DFT results

## SiO2/GaN(1-100) interface with a nearby oxygen vacancy, 0.7 Å into the amorphous SiO2 from interface 1, total charge 0, reaction: the O vacancy + H2 → 2 H on its cations
r2SCAN+rVV10 results
remark: one path at one site in one model; an end point may not be fully relaxed; the path dips below its end; the end differs between HSE06 and r2SCAN; not checked against measurements
final-state energy, EFS, with the bare neutral site and H2 in the gas phase as the energy zero: 1.16 eV

## hydroxylated monoclinic ZrO2(001), with 7.5 bridging OH per nm², band of the Zr-O stretch of OH bonded to two Zr (mixed with the bend of OH bonded to two Zr; one mode per cell) at the reacting site after the step O-H* + MoO2Cl2 → O-MoO2Cl* + HCl, 1.1 nm² cell
DFT (PBEsol) results
remark: the product may have lower forms
mean bond distance of the stretching bonds: 2.146 Å

## Co(0001) (clean), band of the C-C stretch of CH bonded to two C (mixed with the bend of CH bonded to two C and Co; the highest in wavenumber of 4 such; 2 modes per cell) at the reacting site after the step aniline → NHPh* + H* (aniline dissociates at a bond to H), 0.8 nm² cell
r2SCAN+rVV10 results
remark: such values missed their lab check in r2SCAN+rVV10; the product may have lower forms
lowest harmonic frequency in the band: 1439 cm-1
position of the band's highest-lying mode in the harmonic approximation: 1457 cm-1

## monoclinic HfO2, interstitial Fe, charge +2, 2 unpaired electrons, no free-carrier scattering, 1e20 defects/cm³
PBEsol (partly with r2SCAN force constants) + T-matrix and Boltzmann transport results
remark: the same calculation in r2SCAN missed its lab check on dopants that give free carriers; the defect's scattering is probably a little low; leaves out scattering by the defect's spin or reorientation; the host's anharmonic force constants fit less well than usual; sensitive to a small gap between the defect's levels
average defect scattering rate of 1.5 THz phonons from the force-constant difference alone: 4.1 ns⁻¹
average defect scattering rate of 2 THz phonons from the force-constant difference alone: 11 ns⁻¹
average defect scattering rate of 3 THz phonons from the force-constant difference alone: 47 ns⁻¹
average defect scattering rate of 4 THz phonons from the force-constant difference alone: 71 ns⁻¹
average defect scattering rate of 6 THz phonons from the force-constant difference alone: 110 ns⁻¹
average defect scattering rate of 8 THz phonons from the force-constant difference alone: 91 ns⁻¹

## ordered Ga0.875Al0.125As in F-43m, As-site Br, an ordered alloy, on the 16e site with 4 Ga neighbours at a mean 2.46 Å
HSE06 hybrid DFT results
remark: a further charge may be stable
highest stable defect charge state: 2 e
lowest charge state that is stable: 0.00 e

## amorphous In-Ga oxide (In:Ga = 3:1), In atom (bonded to 5 O; to 6 O without the defect; 2.36 Å from the defect) at an O vacancy (charge +2; the missing O was bonded to 4 In; nearest metals In at 2.2 Å, In at 2.4 Å, In at 2.7 Å, In at 2.7 Å and In at 3.3 Å)
r2SCAN meta-GGA results
remark: such values missed their lab check, which had only other elements; a learned potential made the glass; includes a lasting rearrangement of the glass
C_Q(¹¹⁵In): 286 MHz
quadrupole asymmetry parameter η: 0.35

## diamond-cubic Ge in Fd-3m, N on Ge's site next to a vacancy of Ge, at the measured lattice, charge 0, spin 1/2, about Cs symmetry, nucleus: Ge with 4 Ge at 2.45 to 2.47 Å, 2.47 Å from the atom with the most spin, mean of 2 alike
PBEsol on HSE06 geometries results
remark: probably depends on the cell's size; sensitive to the k-mesh
Voronoi atomic spin population ρ: 0.038 electrons

## hydrogenated amorphous silicon carbide (SiC:H) with 42% H (modelled as Si40C44H60), reaction Si-H + H2S → Si-SH + H2 of one molecule with one Si-H bond, at one 1.49 Å bond picked for a low transition state, with the attacked Si bonded to 1 H and 3 C, and the leaving H to 1 Si
r2SCAN+rVV10 results
remark: the glass is a bond-switching model
zero-point contribution to the precursor-state energy (referenced to the gas-phase molecule and pristine glass): 0.07 eV
zero-point energy correction to the transition-state energy relative to the free gas and the empty glass: -0.01 eV
zero-point energy correction to the energy of reaction (from the gas-phase molecule and the empty glass, with the by-product released as free gas): -0.09 eV

## monolayer of WSe2, one impact of a neutral 25 eV Ar atom, incident along the normal, on a line that passes 1.12 Å from Se at the top and 1.16 Å from W 1.7 Å below the top, slab at 0 K, depths below the host's highest atom, negative above it
r2SCAN molecular dynamics results
remark: one trajectory, not a mean
projectile nearest-neighbour distance after 59.8 fs: 2.49 Å
projectile nearest-neighbour distance after 75 fs: 2.64 Å
projectile nearest-neighbour distance after 88.1 fs: 2.96 Å
projectile nearest-neighbour distance after 112.3 fs: 3.61 Å
projectile nearest-neighbour distance after 124.1 fs: 4.11 Å

## NO adsorbed on Mo(110) with an Cl precoverage of 8.9 nm⁻², 1.12 nm² cell
RPBE//rev-vdW-DF2 results
remark: the same calculation in rev-vdW-DF2 missed its lab check on clean surfaces
ΔE_ads (negative for stable adsorption): -1.03 eV
change in adsorbate binding energy from the clean surface (positive = weakened, negative = strengthened): 1.93 eV

## Ru in P63/mmc, pair of hydrogen and oxygen interstitials, 96-site supercell, 2.05 Å apart, sharing no host neighbours, H beside 3 Ru, O beside 4 Ru
PBEsol on rescaled r2SCAN geometries results
remark: not checked against measurements
binding energy (positive for attraction): -0.213 eV

## TaN in P-6m2, self-supporting film (orientation (0001), thickness 1.3 nm), 9 atomic layers, both faces Ta-terminated, with 6.7 Cl atoms/nm² adsorbed in an ordered layer on the top face, 300 K, current along [1-100]
PBEsol + non-self-consistent spin-orbit coupling on rescaled r2SCAN geometries results
remark: not checked against measurements; a slightly lower magnetic state may exist; the adsorbed atoms are so close that they probably repel and overlap
ballistic conductance divided by width (Gb/W): 4.48 G₀/nm
ballistic Landauer conductance per cross-sectional area G/A: 0.269 ×10¹⁵ S/m²
ballistic G/A as a fraction of the bulk value: 14.2
ratio of electrical conductivity to that of the bulk for a common constant relaxation time: 12.8

## hydroxyl-terminated α-Al2O3(0001) at a bridging OH coverage of 15.3 nm⁻², surface O atom (bonded to H and 2 Al, and to Al of the adsorbate; donating 2 H bonds to O; 0.1 Å above the adsorbate-free surface's top heavy atom) beside the adsorbed product of the step O-AlMe(OiPr)* + H2O2 → O-Al(OMe)(OiPr)* + H2O (earlier: AlMe2(OiPr) monomer binds at O-H and loses Me as CH4), coverage 0.73 per nm²
PBEsol ΔSCF on r2SCAN+rVV10 geometries results
remark: its lab check passed, but had no case like this; the product may have lower forms
BE(O 1s) relative to E_vac of the surface prior to adsorption (single-line experimental calibration): 536.17 eV
XPS chemical shift of O 1s from the substrate component: 1.82 eV

## HfC in Fm-3m, vacancy-assisted Cd migration, on C's site, paired with a vacancy of C
RPBE on r2SCAN geometries results
remark: not checked against measurements
solute–vacancy binding energy (positive = attractive): 0.15 eV

## amorphous SiO2 with 4.1 OH per nm², band of the Si-O stretch of O bonded to Hf and Si (mixed with the antisymmetric Hf-O stretch of O bonded to Hf and Si; the lower in wavenumber of 2 such; one mode per cell) at the reacting site before the step (O)2HfCl2* + H2O → (O)2HfCl(OH)* + HCl (earlier: HfCl4 binds at O-H and loses Cl as HCl, then the grafted group loses Cl as HCl to another O-H), 1.5 nm² cell
HSE06-D3(BJ) results
remark: one small patch, and a learned potential made the glass
mean bond distance of the stretching bonds: 1.602 Å

## MgF2 in P42/mnm, rutile-type structure, in shear on (110) along [001], other stresses relaxed
r2SCAN meta-GGA results
ΔV/V0 at shear strain γ = 1.4%: 0.0 %
ΔV/V0 at shear strain γ = 3.5%: 0.0 %
ΔV/V0 at shear strain γ = 7%: 0.1 %
ΔV/V0 at shear strain γ = 10.5%: 0.2 %
ΔV/V0 at shear strain γ = 14%: 0.4 %
ΔV/V0 at shear strain γ = 17.5%: 0.6 %